Relaxed structures from a DFT study of these cases:
- bis(acetylacetonato)dicarbonylruthenium adsorbed on a full inhibitor layer of bis(dimethylamino)dimethylsilane (bound by SiMe2(NMe2)2 → SiC4H12N* + C2H6N*; 1.1 per nm²) on bare TiN(100)
- the reaction Ru(acac)2(CO)2 → C12H13O6Ru* + H* (by C-H scission, with the H going to the surface's N; Ru(acac)2(CO)2 = bis(acetylacetonato)dicarbonylruthenium) at a full inhibitor layer of bis(dimethylamino)dimethylsilane (bound by SiMe2(NMe2)2 → SiC4H12N* + C2H6N*; 1.1 per nm²) on bare TiN(100)
- the reaction [C2H6N]* + Ru(acac)2(CO)2 → [C2H6N]Ru(acac)2(CO)* + CO (Ru(acac)2(CO)2 = bis(acetylacetonato)dicarbonylruthenium) at a full inhibitor layer of bis(dimethylamino)dimethylsilane (bound by SiMe2(NMe2)2 → SiC4H12N* + C2H6N*; 1.1 per nm²) on bare TiN(100)
- bis(acetylacetonato)dicarbonylruthenium adsorbed on a full inhibitor layer of bis(dimethylamino)dimethylsilane (bound by SiMe2(NMe2)2 → SiC4H12N* + C2H6N*; 1.1 per nm²), less one molecule per cell, on bare TiN(100)
- the reaction Ru(acac)2(CO)2 → C12H13O6Ru* + H* (by C-H scission, with the H going to the surface's N; Ru(acac)2(CO)2 = bis(acetylacetonato)dicarbonylruthenium) at a full inhibitor layer of bis(dimethylamino)dimethylsilane (bound by SiMe2(NMe2)2 → SiC4H12N* + C2H6N*; 1.1 per nm²), less one molecule per cell, on bare TiN(100)

They can include metastable forms and reference structures, such as a clean host or a free molecule. Learned potentials proposed many of the starting structures, and made any amorphous part.

A slab (C18H32N82O6RuSiTi80), relaxed in r2SCAN+rVV10 with the first 80 atoms held:
220
Lattice="13.3585 0 0 0 13.3585 0 0 0 27.5" pbc="T T F"
N 0 0 6
N 6.679 0 6
Ti 4.676 0.668 6
Ti 11.355 0.668 6
N 2.672 1.336 6
N 9.351 1.336 6
Ti 0.668 2.004 6
Ti 7.347 2.004 6
N 5.343 2.672 6
N 12.023 2.672 6
Ti 3.34 3.34 6
Ti 10.019 3.34 6
N 1.336 4.008 6
N 8.015 4.008 6
Ti 6.011 4.676 6
Ti 12.691 4.676 6
N 4.008 5.343 6
N 10.687 5.343 6
Ti 2.004 6.011 6
Ti 8.683 6.011 6
N 0 6.679 6
N 6.679 6.679 6
Ti 4.676 7.347 6
Ti 11.355 7.347 6
N 2.672 8.015 6
N 9.351 8.015 6
Ti 0.668 8.683 6
Ti 7.347 8.683 6
N 5.343 9.351 6
N 12.023 9.351 6
Ti 3.34 10.019 6
Ti 10.019 10.019 6
N 1.336 10.687 6
N 8.015 10.687 6
Ti 6.011 11.355 6
Ti 12.691 11.355 6
N 4.008 12.023 6
N 10.687 12.023 6
Ti 2.004 12.691 6
Ti 8.683 12.691 6
Ti 0 0 8.112
Ti 6.679 0 8.112
N 4.676 0.668 8.112
N 11.355 0.668 8.112
Ti 2.672 1.336 8.112
Ti 9.351 1.336 8.112
N 0.668 2.004 8.112
N 7.347 2.004 8.112
Ti 5.343 2.672 8.112
Ti 12.023 2.672 8.112
N 3.34 3.34 8.112
N 10.019 3.34 8.112
Ti 1.336 4.008 8.112
Ti 8.015 4.008 8.112
N 6.011 4.676 8.112
N 12.691 4.676 8.112
Ti 4.008 5.343 8.112
Ti 10.687 5.343 8.112
N 2.004 6.011 8.112
N 8.683 6.011 8.112
Ti 0 6.679 8.112
Ti 6.679 6.679 8.112
N 4.676 7.347 8.112
N 11.355 7.347 8.112
Ti 2.672 8.015 8.112
Ti 9.351 8.015 8.112
N 0.668 8.683 8.112
N 7.347 8.683 8.112
Ti 5.343 9.351 8.112
Ti 12.023 9.351 8.112
N 3.34 10.019 8.112
N 10.019 10.019 8.112
Ti 1.336 10.687 8.112
Ti 8.015 10.687 8.112
N 6.011 11.355 8.112
N 12.691 11.355 8.112
Ti 4.008 12.023 8.112
Ti 10.687 12.023 8.112
N 2.004 12.691 8.112
N 8.683 12.691 8.112
N 0.002 0.002 10.232
N 6.677 -0.001 10.243
Ti 4.704 0.672 10.228
Ti 11.369 0.69 10.201
N 2.672 1.336 10.239
N 9.354 1.339 10.226
Ti 0.655 2.035 10.203
Ti 7.343 2.006 10.238
N 5.341 2.674 10.234
Ti 3.322 3.337 10.229
Ti 10.042 3.348 10.216
N 8.024 4.012 10.25
Ti 6.017 4.661 10.236
N 10.693 5.339 10.223
N 4.003 5.352 10.237
Ti 1.978 5.991 10.218
Ti 8.696 6.03 10.209
N 6.677 6.676 10.233
Ti 11.357 7.347 10.212
Ti 4.682 7.375 10.201
N 2.664 8.01 10.232
Ti 0.644 8.676 10.237
Ti 7.323 8.693 10.223
N 12.018 9.35 10.24
Ti 3.374 10.014 10.221
Ti 10.023 9.994 10.217
N 1.345 10.682 10.234
N 8.017 10.683 10.236
Ti 5.999 11.347 10.236
Ti 12.684 11.339 10.216
N 4.007 12.029 10.24
N 10.684 12.025 10.234
Ti 2.008 12.694 10.223
Ti 8.656 12.69 10.234
N 12.027 2.679 10.271
N 1.33 4.011 10.269
Ti 12.695 4.669 10.255
N 13.355 6.669 10.268
N 9.344 8.02 10.272
N 5.343 9.351 10.256
Ti 2.59 1.351 12.214
Ti 9.357 1.362 12.212
Ti 5.378 2.778 12.244
Ti 3.989 5.353 12.216
Ti 6.664 6.667 12.224
N 11.352 7.35 12.23
Ti 2.659 8.029 12.214
Ti 1.329 10.708 12.219
Ti 7.918 10.692 12.214
Ti 3.986 11.941 12.232
Ti 10.712 12.108 12.205
Ti 0.007 13.336 12.217
N 11.36 0.657 12.344
N 0.68 1.981 12.311
N 3.353 3.337 12.341
N 10.026 3.293 12.261
Ti 8.032 4.024 12.304
Ti 10.666 5.33 12.267
N 8.669 6.023 12.317
N 4.662 7.321 12.315
N 7.34 8.684 12.329
Ti 12.11 9.337 12.293
Ti 6.796 13.356 12.324
N 7.356 2.014 12.371
Ti 1.34 4.016 12.436
N 6.006 4.695 12.394
N 12.669 4.687 12.425
N 2.013 6.029 12.355
Ti 13.356 6.674 12.367
Ti 9.348 7.905 12.43
N 0.688 8.69 12.353
N 3.338 10.015 12.385
N 10.018 10.037 12.433
N 5.998 11.357 12.359
N 12.69 11.36 12.388
N 2.008 12.694 12.388
N 8.707 12.682 12.396
Ti 12.046 2.629 12.508
Ti 5.336 9.309 12.586
N 4.656 0.685 12.676
H 9.906 10.147 13.464
O 9.663 7.924 14.346
Si 4.952 0.784 14.387
O 12.12 2.508 14.412
O 1.317 3.957 14.392
O 12.896 6.885 14.444
O 8.71 4.227 14.548
C 9.829 4.661 14.452
N 5.363 9.059 14.537
N 6.587 0.11 14.648
H 5.591 3.293 14.578
H 7.131 7.903 14.645
H 1.634 8.215 14.778
H 7.585 1.978 14.857
C 12.856 8.132 14.864
H 3.548 10.04 14.934
H 5.961 11.44 14.854
C 4.936 2.544 15.047
H 3.917 2.938 15.028
Ru 11.526 5.135 14.993
C 10.312 8.875 14.994
C 11.782 9.003 14.95
H 8.598 0.539 15.072
C 6.171 8.024 15.15
H 7.675 11.74 15.125
H 3.567 12.15 15.058
H 5.638 7.052 15.154
H 2.71 0.308 15.301
C 7.609 0.972 15.265
C 6.67 12.144 15.284
C 0.821 8.624 15.38
C 4.269 9.384 15.422
H 0.896 9.713 15.403
H 12.083 9.951 15.387
C 3.691 13.188 15.38
C 11.949 3.162 15.574
C 0.919 4.291 15.563
C 9.605 9.85 15.636
H 2.134 6.022 15.706
H 3.729 8.475 15.742
H 8.529 9.752 15.703
H 10.055 2.293 16.053
H 5.273 2.501 16.089
C 13.067 3.91 16.155
H 6.396 8.256 16.201
H 10.097 10.623 16.211
C 1.871 5.164 16.331
H 4.622 9.874 16.345
H 7.479 1.022 16.354
H 0.957 8.25 16.4
H 6.507 12.216 16.368
H 3.972 13.166 16.437
C 11.025 2.445 16.527
H 2.796 4.615 16.53
C 10.825 5.805 16.534
H 11.444 1.464 16.776
H 12.973 4.15 17.207
H 1.455 5.516 17.273
H 10.878 3.012 17.447
O 10.301 6.204 17.485

A slab (C18H32N82O6RuSiTi80), relaxed in r2SCAN+rVV10 with the first 80 atoms held:
220
Lattice="13.3585 0 0 0 13.3585 0 0 0 27.5" pbc="T T F"
N 0 0 6
N 6.679 0 6
Ti 4.676 0.668 6
Ti 11.355 0.668 6
N 2.672 1.336 6
N 9.351 1.336 6
Ti 0.668 2.004 6
Ti 7.347 2.004 6
N 5.343 2.672 6
N 12.023 2.672 6
Ti 3.34 3.34 6
Ti 10.019 3.34 6
N 1.336 4.008 6
N 8.015 4.008 6
Ti 6.011 4.676 6
Ti 12.691 4.676 6
N 4.008 5.343 6
N 10.687 5.343 6
Ti 2.004 6.011 6
Ti 8.683 6.011 6
N 0 6.679 6
N 6.679 6.679 6
Ti 4.676 7.347 6
Ti 11.355 7.347 6
N 2.672 8.015 6
N 9.351 8.015 6
Ti 0.668 8.683 6
Ti 7.347 8.683 6
N 5.343 9.351 6
N 12.023 9.351 6
Ti 3.34 10.019 6
Ti 10.019 10.019 6
N 1.336 10.687 6
N 8.015 10.687 6
Ti 6.011 11.355 6
Ti 12.691 11.355 6
N 4.008 12.023 6
N 10.687 12.023 6
Ti 2.004 12.691 6
Ti 8.683 12.691 6
Ti 0 0 8.112
Ti 6.679 0 8.112
N 4.676 0.668 8.112
N 11.355 0.668 8.112
Ti 2.672 1.336 8.112
Ti 9.351 1.336 8.112
N 0.668 2.004 8.112
N 7.347 2.004 8.112
Ti 5.343 2.672 8.112
Ti 12.023 2.672 8.112
N 3.34 3.34 8.112
N 10.019 3.34 8.112
Ti 1.336 4.008 8.112
Ti 8.015 4.008 8.112
N 6.011 4.676 8.112
N 12.691 4.676 8.112
Ti 4.008 5.343 8.112
Ti 10.687 5.343 8.112
N 2.004 6.011 8.112
N 8.683 6.011 8.112
Ti 0 6.679 8.112
Ti 6.679 6.679 8.112
N 4.676 7.347 8.112
N 11.355 7.347 8.112
Ti 2.672 8.015 8.112
Ti 9.351 8.015 8.112
N 0.668 8.683 8.112
N 7.347 8.683 8.112
Ti 5.343 9.351 8.112
Ti 12.023 9.351 8.112
N 3.34 10.019 8.112
N 10.019 10.019 8.112
Ti 1.336 10.687 8.112
Ti 8.015 10.687 8.112
N 6.011 11.355 8.112
N 12.691 11.355 8.112
Ti 4.008 12.023 8.112
Ti 10.687 12.023 8.112
N 2.004 12.691 8.112
N 8.683 12.691 8.112
N 0.002 0.002 10.232
N 6.677 -0.001 10.244
Ti 4.704 0.672 10.229
Ti 11.368 0.69 10.201
N 2.672 1.336 10.239
N 9.354 1.339 10.227
Ti 0.655 2.035 10.203
Ti 7.343 2.006 10.238
N 5.341 2.674 10.234
Ti 3.323 3.337 10.228
Ti 10.042 3.347 10.216
N 8.025 4.012 10.25
Ti 6.017 4.661 10.236
N 10.693 5.339 10.224
N 4.003 5.352 10.237
Ti 1.979 5.992 10.217
Ti 8.696 6.029 10.207
N 6.677 6.676 10.233
Ti 11.358 7.347 10.211
Ti 4.682 7.375 10.201
N 2.664 8.01 10.232
Ti 0.644 8.676 10.238
Ti 7.323 8.693 10.224
N 12.017 9.35 10.24
Ti 3.374 10.014 10.221
Ti 10.023 9.994 10.217
N 1.345 10.682 10.234
N 8.017 10.683 10.236
Ti 5.999 11.347 10.236
Ti 12.684 11.339 10.217
N 4.007 12.029 10.241
N 10.684 12.025 10.234
Ti 2.008 12.694 10.223
Ti 8.656 12.69 10.234
N 12.026 2.679 10.271
N 1.33 4.011 10.269
Ti 12.695 4.668 10.253
N 13.355 6.669 10.268
N 9.344 8.02 10.272
N 5.343 9.351 10.256
Ti 2.59 1.352 12.214
Ti 9.357 1.361 12.212
Ti 5.379 2.778 12.244
Ti 3.988 5.353 12.215
Ti 6.663 6.667 12.224
N 11.352 7.348 12.23
Ti 2.659 8.029 12.215
Ti 1.329 10.708 12.219
Ti 7.918 10.692 12.215
Ti 3.986 11.941 12.232
Ti 10.711 12.108 12.205
Ti 0.007 13.336 12.216
N 11.359 0.657 12.344
N 0.679 1.981 12.311
N 3.352 3.337 12.34
N 10.025 3.294 12.262
Ti 8.032 4.024 12.306
Ti 10.668 5.329 12.269
N 8.67 6.023 12.315
N 4.662 7.321 12.315
N 7.34 8.684 12.329
Ti 12.11 9.337 12.293
Ti 6.796 13.356 12.324
N 7.356 2.014 12.371
Ti 1.337 4.017 12.44
N 6.006 4.695 12.394
N 12.671 4.686 12.411
N 2.012 6.029 12.354
Ti 13.354 6.674 12.367
Ti 9.348 7.904 12.431
N 0.688 8.689 12.354
N 3.338 10.015 12.385
N 10.018 10.037 12.432
N 5.998 11.357 12.359
N 12.69 11.36 12.388
N 2.008 12.694 12.387
N 8.707 12.682 12.396
Ti 12.043 2.629 12.512
Ti 5.335 9.309 12.588
N 4.656 0.685 12.676
H 9.906 10.147 13.464
O 9.663 7.925 14.345
Si 4.953 0.79 14.388
O 12.112 2.521 14.411
O 1.302 3.964 14.387
O 12.884 6.878 14.445
O 8.698 4.225 14.542
C 9.818 4.663 14.462
N 5.36 9.059 14.537
N 6.586 0.111 14.648
H 5.601 3.299 14.571
H 7.12 7.889 14.641
H 1.631 8.197 14.783
H 7.592 1.975 14.857
C 12.851 8.125 14.866
H 3.554 10.055 14.935
H 5.953 11.444 14.854
C 4.946 2.552 15.042
H 3.927 2.949 15.026
Ru 11.506 5.139 15.016
C 10.312 8.876 14.993
C 11.782 9.002 14.95
H 8.598 0.532 15.075
H 7.667 11.737 15.128
H 3.559 12.166 15.069
H 5.622 7.053 15.164
C 6.163 8.021 15.151
H 2.71 0.33 15.305
C 7.611 0.969 15.266
C 6.663 12.145 15.285
C 0.819 8.61 15.384
C 4.272 9.396 15.425
H 0.899 9.697 15.408
H 12.086 9.948 15.388
C 3.689 13.205 15.385
C 11.941 3.166 15.58
C 0.912 4.291 15.565
C 9.604 9.853 15.632
H 2.135 6.017 15.711
H 8.528 9.754 15.698
H 3.726 8.493 15.75
H 10.053 2.285 16.061
H 5.285 2.509 16.082
C 13.063 3.909 16.161
H 6.398 8.256 16.2
H 10.096 10.626 16.207
C 1.871 5.156 16.331
H 4.63 9.889 16.344
H 7.48 1.022 16.355
H 0.951 8.232 16.404
H 6.498 12.218 16.368
H 3.97 13.188 16.442
C 11.026 2.434 16.53
H 2.795 4.602 16.524
C 10.789 5.789 16.56
H 11.449 1.451 16.765
H 12.973 4.143 17.215
H 1.461 5.504 17.278
H 10.882 2.989 17.457
O 10.229 6.166 17.5
